Calculations on a Zn atom (bonded to 3 O; to 4 O without the defect; 2.25 Å from the defect) at an O vacancy (charge +2; the missing O was bonded to 1 In, 1 Ga and 1 Zn; nearest metals Zn at 2.2 Å, Ga at 3.0 Å, Zn at 3.4 Å, In at 3.4 Å and Zn at 3.4 Å) in a-InGaZnO4 at a low density of 5.24 g/cm³ with r2SCAN meta-GGA (remark: not checked against measurements; a learned potential made the glass; the structure isn't a minimum in HSE06; includes a lasting rearrangement of the glass; without the cell's charged background, about 0.2 eV higher per unit of positive charge; with the core hole its sign may differ) yield an initial-state Zn 1s binding energy relative to the average for zinc in the defect-free film of 0.19 eV and an initial-state chemical shift of the Zn 1s XPS binding energy from the same atom's defect-free value of 0.47 eV. Calculations on a Zn atom (bonded to 4 O; to 5 O without the defect; 1.98 Å from the defect) at an O vacancy (charge +2; the missing O was bonded to 1 In and 3 Zn; nearest metals Zn at 2.0 Å, Zn at 2.3 Å, In at 2.6 Å, Zn at 2.7 Å and Zn at 3.3 Å) in amorphous In-Zn oxide (In:Zn = 1:3) with r2SCAN meta-GGA (remark: not checked against measurements; a learned potential made the glass; without the cell's charged background, about 0.2 eV higher per unit of positive charge; with the core hole its sign may differ) yield an initial-state Zn 1s binding energy relative to the average for zinc in the defect-free film of 0.39 eV and an initial-state chemical shift of the Zn 1s XPS binding energy from the same atom's defect-free value of 0.17 eV.